Simulation summary

| Crystal | Space group | Case | Theory | Result |
|---|---|---|---|---|
| ordered Mg0.25Cd0.75Cl2 | R-3m | - | r2SCAN+rVV10 | density 3.70 g cm⁻³; energy relative to the most stable decomposition products 7 meV/atom; cohesion energy 2.98 eV/atom |
| NaLiMoO4 | P31c | - | r²SCAN | formation energy per atom -2.3 eV/atom |
| PtPb3 | Cmcm | (010) surface | PET-MAD, on a structure that it relaxed and DFT didn't | hydrogen adatom adsorption energy Ead predicted by an ML potential on its own relaxed structure 0.23 eV |
| SrLa3Ga4Al2 | Amm2 | - | r²SCAN | mean atomic volume 27 Å³ per atom |
| 10^19.25 cm⁻³ Be-doped GaAs from growth at 900 °C and anion share 0.5 | - | - | r2SCAN | log10 p (cm^-3) 19.25; log₁₀(compensating charge density/cm⁻³) 13.34; base-10 logarithm of the equilibrium solubility in cm⁻³ 20.69; supersaturation (μ − μ_sat) -0.781 eV |
| Hg2CrO4(102) | P2/c | - | r2SCAN+rVV10 | E_vac − E_VBM (semilocal DFT) 6.85 eV; electron affinity (semilocal DFT) 5.56 eV |
| SiO2(0.4 nm)/HfO2(2.9 nm)/TiN heterostructure whose capping plane contains 1 aluminum and 1 yttrium atoms and whose contact plane contains 1 palladium and 1 ruthenium atoms | - | - | PBEsol rigid separation | work of separation 6.90 J/m² |
| Si: silicon with 2 Si and 1 Sn added, structure a9321f | - | - | PBEsol | energy relative to the initial configuration -0.88 eV |
| Cu2Ge5Se12 | I-4 | - | r²SCAN | density 4.84 g cm⁻³; energy relative to the most stable decomposition products 41 meV/atom; cohesion energy 3.29 eV/atom; DOS at EF 0.21 per eV per atom |
| WS2, doped with 10^20.4 cm⁻³ Ta, grown at 950 °C with anion share 0.3 | - | - | r2SCAN | log10 p (cm^-3) 20.40; supersaturation (μ − μ_sat) -0.214 eV |
| AgCuZnCl4 | Pc | - | r²SCAN | net spin moment 0.0 μB/atom |
| ⅔ H + ⅓ OH on the Si face of 3C-SiC(111) at −0.5% strain | - | - | GGA-PBEsol | grafting energy -0.259 eV per site |